According to harmonic transition-state theory on optB88-vdW//rev-vdW-DF2, the reaction Ru(hfac)(CO)* → Ru(hfac)* + CO* on Ru(0001) (hfac: hexafluoroacetylacetonate) (remark: the same calculation in rev-vdW-DF2 missed its lab check on barriers) has a log10 of the forward rate constant in s⁻¹ (200 °C) of 8.5, a log10 of the forward rate constant in s⁻¹ (300 °C) of 9.1, a log10 of the forward rate constant in s⁻¹ (400 °C) of 9.6 and a log10 of the backward rate constant in s⁻¹ (300 °C, per site at unit coverages) of 9.8.

According to harmonic transition-state theory on RPBE//rev-vdW-DF2, the bond scission of adsorbed Al(CH₃)₃I that gives Al(CH₃)₂I* and CH₃* on the Al-terminated (110) surface of Al₃Ta (remark: only an estimate, as no saddle converged) has a log10 of the forward rate constant in s⁻¹ (200 °C) of 8.0, a log10 of the forward rate constant in s⁻¹ (300 °C) of 8.9, a log10 of the forward rate constant in s⁻¹ (400 °C) of 9.5 and a log10 of the backward rate constant in s⁻¹ (300 °C, per site at unit coverages) of 5.8.

At the harmonic transition-state theory on optB88-vdW//rev-vdW-DF2 level, the reaction SiFI3* → SiFI2* + I* on Si-terminated tetragonal MoSi2(112) (remark: the same calculation in rev-vdW-DF2 missed its lab check on barriers; an adsorbate has partly split) shows a log10 of the forward rate constant in s⁻¹ (200 °C) of 11.8, a log10 of the forward rate constant in s⁻¹ (300 °C) of 11.9 and a log10 of the forward rate constant in s⁻¹ (400 °C) of 11.9.

At the harmonic transition-state theory on rev-vdW-DF2 level, the reaction Mo(acac)* + O* → Mo* + CH3C(O)2CHC(CH3)O* on Mo(321) (acac: acetylacetonate) (remark: this method missed its lab check on barriers; the barrier may be too low, as DFT didn't follow the whole path) shows a log10 of the forward rate constant in s⁻¹ (200 °C, per site at unit coverages) of -16.7, a log10 of the forward rate constant in s⁻¹ (300 °C, per site at unit coverages) of -11.5, a log10 of the forward rate constant in s⁻¹ (400 °C, per site at unit coverages) of -7.9 and a log10 of the backward rate constant in s⁻¹ (300 °C, per site at unit coverages) of 0.6.

At the harmonic transition-state theory on optB88-vdW//rev-vdW-DF2 level, the reaction Ir(MeCp)* + H* → Ir* + MeCpH* on Ir(111) (MeCpH: 1-methylcyclopentadiene) (remark: the same calculation in rev-vdW-DF2 missed its lab check on barriers; the saddle is only one stage's, and another may be higher; a much lower path may exist; DFT didn't follow the whole path) shows a log10 of the forward rate constant in s⁻¹ (200 °C, per site at unit coverages) of -8.9, a log10 of the forward rate constant in s⁻¹ (300 °C, per site at unit coverages) of -5.5, a log10 of the forward rate constant in s⁻¹ (400 °C, per site at unit coverages) of -3.0 and a log10 of the backward rate constant in s⁻¹ (300 °C, per site at unit coverages) of 6.5.

According to harmonic transition-state theory on optB88-vdW//rev-vdW-DF2, the reaction CH3Cl* → CH3* + Cl* on Si/Ti-terminated C54-TiSi2(131) (axes a < b < c) (remark: the same calculation in rev-vdW-DF2 missed its lab check on barriers) has a log10 of the forward rate constant in s⁻¹ (200 °C) of 9.2, a log10 of the forward rate constant in s⁻¹ (300 °C) of 10.0, a log10 of the forward rate constant in s⁻¹ (400 °C) of 10.6, a log10 of the backward rate constant in s⁻¹ (300 °C, per site at unit coverages) of -6.0 and a log10 of the reaction probability per collision from the gas (300 °C) of 0.0.

According to harmonic transition-state theory on r²SCAN+rVV10//rev-vdW-DF2, the elementary step C₂H₂_ad → 2 CH_ad on Si-terminated NiSi₂(111) (remark: the same calculation in rev-vdW-DF2 missed its lab check on barriers; a much lower path may exist) has a log10 of the forward rate constant in s⁻¹ (200 °C) of -11.0, a log10 of the forward rate constant in s⁻¹ (300 °C) of -6.8, a log10 of the forward rate constant in s⁻¹ (400 °C) of -3.7, a log10 of the backward rate constant in s⁻¹ (300 °C, per site at unit coverages) of 5.4 and a log10 of the reaction probability per collision from the gas (300 °C) of -6.0.

At the harmonic transition-state theory on RPBE//rev-vdW-DF2 level, bond cleavage in SiH₂N(CH₃)₂* yielding N(CH₃)₂* and SiH₂* on the Sc/Si-terminated (010) facet of ScSi (axes chosen so that c < a < b) (remark: the program warned about an electronic state; no saddle, as the path falls straight to the products) shows a log10 of the forward rate constant in s⁻¹ (200 °C) of 9.8, a log10 of the forward rate constant in s⁻¹ (300 °C) of 10.3, a log10 of the forward rate constant in s⁻¹ (400 °C) of 10.7 and a log10 of the backward rate constant in s⁻¹ (300 °C, per site at unit coverages) of 7.7.

At the harmonic transition-state theory on RPBE//rev-vdW-DF2 level, the elementary step MoO(NH₃)Cl₄* → MoO(NH₃)Cl₃* + Cl* on β-Mo₂N(001) (Mo/N termination) shows a log10 of the forward rate constant in s⁻¹ (200 °C) of 0.0, a log10 of the forward rate constant in s⁻¹ (300 °C) of 2.1, a log10 of the forward rate constant in s⁻¹ (400 °C) of 3.6 and a log10 of the backward rate constant in s⁻¹ (300 °C, per site at unit coverages) of -17.5.

At the harmonic transition-state theory on r²SCAN+rVV10//rev-vdW-DF2 level, cleavage of hydrogen from surface-bound COOH, with CO₂ and H both staying adsorbed, on Mo₃Si(110) terminated by silicon (remark: the same calculation in rev-vdW-DF2 missed its lab check on barriers) shows a log10 of the forward rate constant in s⁻¹ (200 °C) of 4.6, a log10 of the forward rate constant in s⁻¹ (300 °C) of 6.0, a log10 of the forward rate constant in s⁻¹ (400 °C) of 7.0 and a log10 of the backward rate constant in s⁻¹ (300 °C, per site at unit coverages) of 6.0.

At the harmonic transition-state theory on r²SCAN+rVV10//rev-vdW-DF2 level, the H₂O + F → HF + OH reaction with all species adsorbed on Rh(211) (remark: the same calculation in rev-vdW-DF2 missed its lab check on barriers; the saddle is mainly another motion than the bond's breaking; the slab's lower magnetic state isn't used) shows a log10 of the forward rate constant in s⁻¹ (200 °C, per site at unit coverages) of 9.0, a log10 of the forward rate constant in s⁻¹ (300 °C, per site at unit coverages) of 9.3, a log10 of the forward rate constant in s⁻¹ (400 °C, per site at unit coverages) of 9.6 and a log10 of the backward rate constant in s⁻¹ (300 °C, per site at unit coverages) of 11.1.

According to harmonic transition-state theory on optB88-vdW//rev-vdW-DF2, the reaction AlH2(Cp)* → AlH(Cp)* + H* on Al-terminated γ-TiAl(110) (remark: the same calculation in rev-vdW-DF2 missed its lab check on barriers; a bond is so stretched that an adsorbate may be little more than its pieces; the saddle has no imaginary mode on a rigid slab; the path may not begin at the reactant's pose) has a log10 of the forward rate constant in s⁻¹ (200 °C) of 10.6, a log10 of the forward rate constant in s⁻¹ (300 °C) of 10.9 and a log10 of the forward rate constant in s⁻¹ (400 °C) of 11.2.